Simulation summary

LaIrGe [P63/mmc]
functional: DFT (PBEsol)
average volume per atom: 21.7 A^3/atom

LiTiZnGa [Pmmm]
functional: DFT (PBEsol)
average volume per atom: 14.7 A^3/atom